First-principles data

TiCoPd2 (No. 99)
functional: GGA-PBEsol
calculated band gap: 0.00 eV

PdTiO2 (No. 164)
functional: r²SCAN+U
calculated band gap: 0.00 eV

Zr2IrPtGeAs (P21/m)
functional: r²SCAN+D4
calculated band gap: 0.00 eV

Ti2P4TeSe11 (No. 1)
functional: r²SCANh
calculated band gap: 1.84 eV

BiTa7O19 (No. 188)
functional: r²SCANh
calculated band gap: 4.32 eV

Sc2Te3 (scandium(III) telluride) (No. 12), nonmagnetic calculation
functional: r²SCAN+rVV10
calculated band gap: 0.00 eV

MgBe5N4 (No. 160)
functional: HSE
calculated band gap: 3.62 eV

CaPdF4 (No. 140)
functional: HSE
calculated band gap: 3.49 eV

Cu3O2(O2) (No. 2)
functional: r²SCAN+U
calculated band gap: 1.15 eV

Mg2MnWN4 (P63/mmc)
functional: r²SCAN
calculated band gap: 0.00 eV

Co2IrO6 (No. 162)
functional: r²SCAN+rVV10
calculated band gap: 0.00 eV

Cu2SnPS4F (No. 4)
functional: r²SCAN+rVV10
calculated band gap: 1.14 eV

CoBO3 (No. 167)
functional: r²SCAN
calculated band gap: 1.22 eV

RhSbS3 (No. 148)
functional: HSE
calculated band gap: 0.76 eV

Ag26W7O34 (No. 5)
functional: HSE
calculated band gap: 2.32 eV

LiCo3Ni4H2 (P-3m1)
functional: r²SCAN
calculated band gap: 0.00 eV